{"formula": "NiOs5Re4", "sg": "Amm2", "xc": "r2SCAN", "formation energy per atom [eV atom⁻¹]": -0.1}
{"formula": "N3Ti2Zn", "sg": "R3m", "xc": "r2SCAN", "formation energy per atom [eV atom⁻¹]": -1.3}
{"formula": "Cs2NpO4", "sg": "I4/mmm", "xc": "r2SCAN+U", "formation energy per atom [eV atom⁻¹]": -2.6, "experiment": "formation enthalpy -1788.1 kJ/mol, or -2.6475 eV/atom (298.15 K)"}
{"formula": "Br2NiO6", "sg": "P2_1/c", "xc": "r2SCAN+U", "formation energy per atom [eV atom⁻¹]": -0.2}
{"formula": "Al3Ga9La3O48SbSc7Y9", "sg": "R3", "xc": "r2SCAN", "formation energy per atom [eV atom⁻¹]": -3.3}
{"formula": "SrAl4O7", "sg": "C2/c", "xc": "r2SCAN", "formation energy per atom [eV atom⁻¹]": -3.3}
{"formula": "HfPSTa", "sg": "Imm2", "xc": "r2SCAN", "formation energy per atom [eV atom⁻¹]": -1.3}
{"formula": "ordered Na0.5Li0.5C6", "sg": "Pmmm", "xc": "r2SCAN", "formation energy per atom [eV atom⁻¹]": 0.0}
{"formula": "Ti2GaC MAX phase", "sg": "P63/mmc", "xc": "r2SCAN", "formation energy per atom [eV atom⁻¹]": -0.9}
{"formula": "MgTi2Ta2N5", "sg": "R-3m", "xc": "r2SCAN", "formation energy per atom [eV atom⁻¹]": -1.6}
{"formula": "O5V2", "sg": "Fdd2", "xc": "r2SCAN", "formation energy per atom [eV atom⁻¹]": -2.4, "experiment": "O5V2 (Pmmn): formation enthalpy -373 kcal/mol (298 K)"}
{"formula": "As2BeHf", "sg": "P3m1", "xc": "r2SCAN+rVV10", "formation energy per atom [eV atom⁻¹]": -0.6}
{"formula": "HO2Sc4", "sg": "P-42m", "xc": "r2SCAN+rVV10", "formation energy per atom [eV atom⁻¹]": -1.8}
{"formula": "RaNbO3", "sg": "P63/mmc", "xc": "HSE06", "formation energy per atom [eV atom⁻¹]": -2.8}
{"formula": "Co2Si2Y", "sg": "I4/mmm", "xc": "PBEsol", "formation energy per atom [eV atom⁻¹]": -0.9}
{"formula": "Nb4Zn2Zr3", "sg": "I4/mmm", "xc": "r2SCAN", "formation energy per atom [eV atom⁻¹]": -0.1}